formula & symmetry & case & method & remark & result \\
\hline
amorphous ternary oxide containing indium and zinc in a mole ratio of 1 to 2 & - & O atom (bonded to 2 In and 2 Zn; 3.01 Å from the defect) at an O vacancy (charge 0; the missing O was bonded to 1 In and 3 Zn; nearest metals Zn at 1.7 Å, Zn at 1.8 Å, In at 2.2 Å, Zn at 2.7 Å and In at 3.0 Å) & r2SCAN & not checked against measurements; a learned potential made the glass; it may ionize in a larger cell; includes a lasting rearrangement of the glass; with the core hole its sign may differ & ΔE$_B$(O 1s, initial state) with respect to the pristine-film O average 0.08 eV; initial-state ΔBE(O 1s) vs. the same atom without the defect -0.33 eV \\
amorphous ternary oxide containing indium and zinc in a mole ratio of 5 to 1 & - & Zn atom (bonded to 5 O; to 4 O without the defect; 2.50 Å from the defect) at interstitial H (charge +1; as a hydroxyl; nearest metals Zn at 2.5 Å, In at 2.6 Å, In at 2.6 Å, In at 3.0 Å and Zn at 3.2 Å) & HSE06 on r2SCAN geometries & such values missed their lab check; a learned potential made the glass & ⁶⁷Zn quadrupolar coupling constant C_Q 16.2 MHz \\
amorphous multicomponent oxide with In, Ga and Zn cations in a mole ratio of 1:3:6 & - & O atom (neighbours Ga at 1.95 Å (which has 4 O), Zn at 2.02 Å (5 O), Zn at 2.11 Å (4 O), Zn at 2.24 Å (4 O); 1.94 Å from the defect) at an O vacancy holding one H (charge 0; as H on metal; the missing O was bonded to 1 Ga and 3 Zn; nearest metals Zn at 1.5 Å, Ga at 2.0 Å, Zn at 2.5 Å, Ga at 3.1 Å and Zn at 3.1 Å) & r2SCAN & a learned potential made the glass; this form is never the stable one in HSE06 & s-channel spin population in the atom's projector augmented-wave sphere 0.008 electrons; p contribution to the atom's net spin in its projector augmented-wave (PAW) sphere 0.124 electrons \\
H at an interstitial site in amorphous In-Ga-Zn oxide (In:Ga:Zn = 1:1:4 at. ratio) & - & - & DD-PBE0 & a learned potential made the glass; the activation energy is too high, to judge by measurements & σ(E$_m$) for long-range migration from the deepest site, over samples, q = +1 0.10 eV \\
α-quartz silica & - & complex formed by a substitutional S impurity at the O site and a substitutional Sn impurity at the Si site, charge +1, spin 1/2, about C1 symmetry, nucleus: O with 2 Si at 1.61 to 1.62 Å, 2.99 Å from the atom with the most spin & DD-PBE0 on HSE06 geometries & - & isotropic ¹⁷O HFCC -5.69 MHz; ¹⁷O dipolar hyperfine coupling T (A∥ = a$_{iso}$ + 2T) -2.11 MHz; ¹⁷O NQCC -5.52 MHz; ∫(ρ↑ − ρ↓) dV over the atom's Voronoi cell 0.012 electrons \\
hydroxylated w-ZnO(0001) with a bridging OH coverage of 5.6 nm⁻² & - & C atom (in C8H21N2Sn; bonded to 3 H and N; one of 4 alike) of the adsorbed product of the step O-H* + Sn(tBu)(NMe2)3 → O-Sn(tBu)(NMe2)2* + HNMe2, adsorbate coverage of 0.92 per nm² & HSE06 ΔSCF on r2SCAN+rVV10 geometries & its lab check passed, but had no case like this; the slab has an unscreened polarization field; the slab's own field lowers the top's lines by roughly 0.2 eV against the substrate's; the product may have lower forms & C 1s core-level binding energy (CLBE, from the surface's pre-adsorption vacuum level, aligned to one measured peak) 288.54 eV \\
atomic N adsorbed on fluorinated bixbyite Y2O3(111), with 9.3 F per nm² & - & 0.52 adsorbates per nm² & r2SCAN+rVV10 & one of several forms of this termination; a bond of the surface opens & net atoms-in-molecules (Bader) charge on the adsorbate -0.71 e; ΔE$_{vac}$ on adsorption 0.07 eV; magnitude of the net Hirshfeld spin moment on the adsorbate 0.50 μ_B \\
silicon (100) (clean p(2×2) asymmetric-dimer starting surface, HCl uptake 3.4 nm⁻²) & - & recoil ejection of H from the surface, H recoil perpendicular to and away from the surface, site 0.52 Å below the outermost atom, 1 H–Si surface bond, cell area 1.18 nm², 0 K & r2SCAN molecular dynamics & not checked against measurements & estimated final outward KE of ejected H following a recoil of 3.722 eV 0.09 eV; estimated final outward KE of ejected H following a recoil of 5.222 eV 1.64 eV \\
ScAl & No. 221 & substitutional Bi impurity at the Al site, Δμ$_i$ ≤ 0 and vacancy E$_f$ ≥ 0 as the only bounds on the rich limits, no limits from other compounds & r2SCAN & not checked against measurements & heat of solution of bulk bismuth at the Sc-rich limit 0.15 eV; heat of solution of bulk bismuth at the Al-rich limit 1.13 eV \\
ferroelectric orthorhombic hafnium oxide & - & complex formed by a substitutional N impurity at the O site and a substitutional Si impurity at the Hf site, charge 0, spin 1/2, on the O site with 3 Hf at a mean 2.10 Å, about C1 symmetry, nucleus: Si with 4 O at 1.69 to 1.97 Å and 1 N at 1.83 Å, part of the defect, 1.83 Å from the atom with the most spin & r2SCAN on HSE06 geometries & this charge is never the stable one; the electron may be partly the host's own; the isotropic part lacks core polarization & ²⁹Si isotropic hyperfine coupling constant 41.6 MHz; anisotropic ²⁹Si hyperfine constant b (A∥ = a + 2b) 0.85 MHz \\
MgSiO$_3$ with an amorphous structure & - & reaction Mg-O + H2 → Mg-H + H-O of one molecule with one Mg-O bond, reacting bond 2.02 Å, picked for a low product, attacked Mg CN(O) = 5, leaving O CN = 1 Si + 2 Mg, angles to the bond 91°/137° & transition-state theory on r2SCAN+rVV10 & not checked against measurements; a learned potential made the glass; other bonds change too; no tunnelling or back reaction & log10 of the frequency factor in s⁻¹ at 25 °C, zero-point term included 12.2; log10 of the frequency factor in s⁻¹ at 400 °C, zero-point term included 12.1; log10 of the frequency factor in s⁻¹ at 900 °C, zero-point term included 12.0 \\
an O vacancy near the interface of amorphous Al2O3 on amorphous SiO2 & - & 6.1 Å into the amorphous SiO2 from interface 1, total charge 0, reaction: among the atoms of Si-Si + H2O, a step that breaks O-H and forms Si-H & HSE06 & one path at one site in one model; a more direct path may be much lower; may include a change elsewhere in the stack; the top is that of the reactants' approach, before the bond breaks; the bond breaks after this top; not checked against measurements & relative energy of the transition state (zero: separated neutral site and H$_2$O gas molecule) -0.32 eV \\
V_O near the interfaces of a Hf$_{0.5}$Zr$_{0.5}$O$_2$/SiO$_2$ bilayer on Si(001) & - & interface 4 (bottom Si(001) face against a-SiO$_2$), d = 1.3 Å into the SiO$_2$, site bonded to 2 Si atoms & HISS & one site in one model; the same calculation in HSE06 missed its lab check & spacing of the (q/q−1) and (q+1/q) charge transition levels, U_eff = ε(q/q−1) − ε(q+1/q), at q = +1 -0.98 eV \\
SiO2 on 4H-SiC(1-100) & - & C atom (bonded to 3 Si at 1.79 to 1.81 Å; 2.8 Å from the defect's centre; 0.8 Å into the 4H-SiC from the interface) at C on Si's site (charge -1; spin moment 1 μB; 2.3 Å into the 4H-SiC from the interface) in a stack & HSE06 ΔSCF & atoms' shifts narrowly missed their lab check; one small model of the interface; the mean of any spin-split line & C 1s XPS peak shift toward higher binding energy relative to the mean line inside defect-free 4H-SiC -2.25 eV \\
Al(C2H5)2(dmap) adsorbed on Al/Cu-terminated θ-CuAl2(101) & - & dmap: 1-dimethylamino-2-propoxide & optB88-vdW//rev-vdW-DF2 & the same calculation in rev-vdW-DF2 missed its lab check & binding energy to the surface (negative if bound) -1.73 eV; E$_{form}$ (ref. Al(s), CH$_4$(g), H$_2$O(g), NH$_3$(g), H$_2$(g)) 3.73 eV \\
a Ga vacancy near the interface of pseudomorphic Al0.25Ga0.75N on GaN(0001) & - & 6.1 Å into the Al0.25Ga0.75N from interface 2, the N face, (000-1), of GaN against Al0.25Ga0.75N, at a site bonded to 4 N & r2SCAN & one site in one model; a metastable level in HSE06; the defect moves or rebonds away from this site; includes a wider rearrangement of the stack; not converged with the cell's size; the same calculation in HSE06 missed its lab check & Fermi level position above the GaN VBM where the stable charge state changes between +3 and +2 0.36 eV \\
amorphous multicomponent oxide with In, Ga and Zn cations in a mole ratio of 3:2:1 & - & In atom (bonded to 6 O at 2.10 to 2.63 Å), no defects, quench #3 & HSE06 on r2SCAN geometries & such values missed their lab check, which had only other elements; a learned potential made the glass & ¹¹⁵In quadrupole coupling C_Q (eQV_zz/h) 277 MHz \\
Nb$_4$N$_3$ & No. 139 & Pd diffusion by exchange with a vacancy, on the Nb sublattice, in a pair with one Nb vacancy & optB86b-vdW on r2SCAN geometries & not checked against measurements & E$_b$(solute–vacancy), with E$_b$ > 0 for attraction 0.36 eV \\
aqueous reaction GeF$_3$-OSi(OH)$_3$ + H$_3$PO$_4$ (Ge–O cleavage, Ge silicate cluster model) & - & 3 additional explicit water molecules, 1 M etchant, associative mechanism & ωB97M-V/SMD//B3LYP-D4 & this method missed its lab check & Gibbs free energy of the reactant complex relative to the separated reactants at 25 °C 13.7 kJ mol⁻¹; relative Gibbs energy of intermediate 1 (adduct, 25 °C, separated reactants = 0) 8.6 kJ mol⁻¹; Gibbs energy ΔG of transition state 2 (transfer of hydrogen) relative to the infinitely separated reactants at 25 °C 13.0 kJ mol⁻¹; second-intermediate free energy referenced to the free reactants (adduct, 25 °C) -35.5 kJ mol⁻¹; Gibbs energy of the third activated complex (Ge-O bond forming) minus the summed Gibbs energies of the individual reactants at 25 °C -16.1 kJ mol⁻¹; relative free energy ΔG of the adduct INT3 at 25 °C with the separated reactants as reference -55.9 kJ mol⁻¹ \\
Mo-for-Si substitution at the CSL interface of tetragonal WSi$_2$(110) and TiN(111) (Ti-terminated) & - & on the highest-compression Si site, 1 solute per 0.71 nm², 4:9 surface-cell ratio, 0.2° in-plane rotation, TiN under 1.2% and 0.4% strain & r2SCAN & not checked against measurements; an idealized interface, with no sites tried inside the TiN & segregation energy relative to a substitutional site in bulk WSi$_2$ (negative = favorable segregation) -1.16 eV \\
zinc-blende gallium arsenide & No. 216 & substitutional Ta impurity at the Ga site, charge 0, spin 1, about Td symmetry, nucleus: As with 4 Ga at 2.45 to 2.46 Å, 6.2 Å from the atom with the most spin, mean of 12 alike & HSE06 & the isotropic part lacks core polarization; in a test radical the isotropic part was over 25% off the all-electron value & ⁷⁵As isotropic hyperfine coupling constant a$_{iso}$ 4.13 MHz; ⁷⁵As anisotropic hyperfine constant b (A∥ = a + 2b) 0.39 MHz \\
4H-silicon carbide & - & complex formed by a substitutional vanadium impurity at the Si site and interstitial C, 4H polytype, charge +2, spin 1/2, on the quasi-cubic site of Si, about Cs symmetry, nucleus: Si with 4 C at 1.87 to 1.88 Å, 3.27 Å from the atom with the most spin, mean of 2 alike & HSE06 & - & ∫(ρ↑ − ρ↓) dV over the atom's Voronoi cell 0.010 electrons; net s-electron spin within the atom's projector augmented-wave sphere 0.003 electrons; l = 1 component of the spin population in the atom's PAW sphere 0.004 electrons; atomic d spin population ρ$_d$ (PAW sphere) 0.003 electrons \\
P substituting for Si at the coincidence interface of tetragonal WSi$_2$(110) with Ta-terminated WC-type TaN(0001) & - & areal solute density 1/0.71 nm⁻², commensurate 4:9 surface cells, θ = 0.2°, ε(TaN) = 3.1%, 2.3% & PBEsol & the same calculation in r2SCAN missed its lab check; an idealized interface, with no sites tried inside the TaN; the conductor would break within itself first & Rice-Wang change in work of separation per solute atom, solute on the TaN fracture surface (negative if embrittling) -0.86 eV \\
fcc Cu(111) / L12 Ni3Si(111) junction & - & bottom-up layer order, 4:1 surface-cell ratio, up to 1.6% applied strain, close-packed rows parallel & LAK + Landauer transport & the same calculation in r2SCAN missed its lab check on sharp joins of pure metals; an idealized interface & areal resistance 6.62 fΩ m²; ⟨R⟩ for electrons impinging from the bottom Cu lead 89.5 %; mean backscattering probability for electrons from the upper Ni$_3$Si 66.3 %; conductance per area from the Landauer formula 0.1176 ×10¹⁵ S/m² \\
I adsorbed on clean Ru(0001), coverage 7.9 nm⁻² & - & periodic surface cell, 0.76 nm² in area & r2SCAN+rVV10 & - & number of broken back bonds per cell 0 \\
HCOOH(ads) → CHOH(ads) + O(ads) on Rh(211) at a Cl precoverage of 5.6 nm⁻² & - & slab area 1.07 × 10⁻¹⁴ cm² per cell & RPBE//rev-vdW-DF2 & the barrier may be too high, as the path starts above the reactants' lowest state & reverse activation barrier from the separately adsorbed products 0.75 eV; TS energy vs. gas-phase reactant 2.26 eV; difference in gas-referenced transition-state energy between the covered and clean surfaces (covered − clean) 1.49 eV \\
α-alumina & - & substitutional Mo impurity at the Al site, charge 0, spin 3/2, about C3 symmetry, nucleus: Al with 6 O at 1.82 to 1.99 Å, 3.27 Å from the atom with the most spin, mean of 3 alike & PBEsol on HSE06 geometries & the isotropic part lacks core polarization & ²⁷Al isotropic hyperfine coupling constant 6.79 MHz; ²⁷Al dipolar hyperfine coupling b (A$_∥$ = a$_{iso}$ + 2b) 0.69 MHz \\
In$_2$O$_3$(111) (bixbyite, hydroxylated, bridging OH: 3.4 nm⁻²) & - & C atom (in C6H18HfN3; bonded to 3 H and N; one of 6 alike) of the adsorbed product of the step O-H* + Hf(NMe2)4 → O-Hf(NMe2)3* + HNMe2, adsorbate coverage of 0.56 per nm² & PBEsol ΔSCF on r2SCAN+rVV10 geometries & not checked against measurements; the product may have lower forms & carbon 1s core-electron binding-energy shift relative to C bonded to 3 H and N in gaseous Hf(NMe2)4, averaged over 8 such atoms -1.32 eV \\
pristine (100) facet of TiN & - & one impact of a neutral 5 eV O atom, incident along the normal, aimed at a point 0.1 Å from the highest Ti atom, on a line that passes 0.10 Å from Ti 0.2 Å below the top and 0.10 Å from N 2.2 Å below the top, slab at 0 K & r2SCAN molecular dynamics & the total energy wasn't well conserved; one trajectory, not a mean & largest recoil energy imparted to any one titanium atom of the target 2.97 eV; largest recoil energy imparted to any one nitrogen atom of the target 0.21 eV \\
Ge dangling bond (backed by two Ge and one O) with added O near the interface of GeO2 on Ge(001) & - & distance from interface 1 into the Ge: 0.8 Å & HISS & one site in one model; a metastable level in HSE06; a lower structure may be missing; the passivant also bonds to other atoms; includes a wider rearrangement of the stack; its depth differs with its charge; the same calculation in HSE06 missed its lab check & (0/-1) charge transition level above the Ge VBM 0.27 eV \\
C (carbon) & No. 227 & substitutional Cd, net spin moment: 1 μB for charge -1, 0 μB for charge -2 & r2SCAN & such values missed their lab check & emission bandwidth at 0 K for electron capture by a center of charge -1 0.17 eV \\
Si vacancy near the SiO$_2$ interface with fully relaxed (001)-oriented Si$_{0.5}$Ge$_{0.5}$ & - & Si$_{0.5}$Ge$_{0.5}$ side of interface 2, d = 4.9 Å, NN = 2 Ge + 2 Si & HSE06 & one site in one model; the defect moves or rebonds away from this site; its rebonding leaves an atom further out short of a bond; this method missed its lab check & Fermi level position above the Si$_{0.5}$Ge$_{0.5}$ VBM where the stable charge state changes between 0 and -2 0.24 eV; CTL (0/-2) depth below the Si$_{0.5}$Ge$_{0.5}$ CBM 0.69 eV; defect level (0/-2) above E$_V$ of a-SiO$_2$ 4.49 eV; E$_{CBM}$(a-SiO$_2$) − ε(0/-2) 2.98 eV \\